Simulation summary

The neutral aluminum vacancy (VAl) in Al2 O4 Sn1 [Ama2] (42-atom cell) was studied in r²SCAN+rVV10, where its M_tot per cell equals 1 μB and its maximum site-projected spin moment equals 0.179 μB.
The neutral oxygen self-interstitial (O(i)) in Ba3 Mn1 O9 Ti2 [P-3m1] (45-atom cell, from the pure elements) was studied in r²SCAN, where its energy of formation equals 2.2 eV.